Calculations on Ga-Zn-O in the amorphous phase (Ga:Zn at. ratio 1:2) (melt-quench model no. 5, without defects) with HSE06 ΔSCF on r2SCAN geometries (remark: such values missed their lab check; a learned potential made the glass) yield a change in the mean binding-energy difference O 1s less Ga 2p (relative to crystalline β-Ga2O3) of -0.05 eV and a change in the mean binding-energy difference O 1s less Zn 2p (relative to crystalline ZnO) of -0.18 eV.
With r2SCAN ΔSCF, we obtain for Ga-Zn-O in the amorphous phase (Ga:Zn at. ratio 5:1) (melt-quench model no. 5, without defects) (remark: such values missed their lab check; a learned potential made the glass) a change in the mean binding-energy difference O 1s less Ga 2p (relative to crystalline β-Ga2O3) of -0.09 eV and a change in the mean binding-energy difference O 1s less Zn 2p (relative to crystalline ZnO) of 0.03 eV.